freestanding ZrO2 membrane with (-111) faces and 5 cation layers, derived from the monoclinic P21/c polymorph, 4 O_ads (peroxide)/44 Å² on each face by one-shot HSE06 on r²SCAN+rVV10 orbitals and geometries (remark: not checked against measurements; the k-mesh can miss a band edge) → electron affinity (from the bulk band edge, mean of both faces) 4.23 eV
freestanding HfO2 membrane with (001) faces and 4 cation layers, derived from the polar oIII polymorph (Pca2_1), c-axis polarization, 26 Å² cell, 2 H2O added to each surface, 1 H⁺ relocated from the positively poled to the negatively poled surface by HSE06 on r²SCAN+rVV10 geometries (remark: not checked against measurements; sensitive to the arrangement of H; the k-mesh can miss a band edge) → electron affinity (from the bulk band edge, polarization's positive face) 0.68 eV, electron affinity (from the bulk band edge, polarization's negative face) 0.04 eV